MnAu2Zn in Fm-3m | DFT (PBEsol) | volume per atom: 15 Å3/atom
SnTi₂Hf₂S₁₀ in #12, two-dimensional structure, 1-layer slab | r2SCAN+rVV10+SOC (remark: doubtful: it includes the strain energy of another functional's geometry) | formation energy per atom: -1.4 eV/atom
Rh₂Cr, (101̄0)-oriented slab, film thickness ~12 Å | DFT (PBEsol) | length of lattice vector a: 2.664 angstrom | lattice parameter b: 7.067 angstrom | mean distance to the closest neighbouring atom: 2.492 angstrom | thickness between the outermost atoms: 10.38 angstrom
Al₃WMo₂O₁₂ in #12 | rMS-RPBEl | theoretical energy gap: 0.0 eV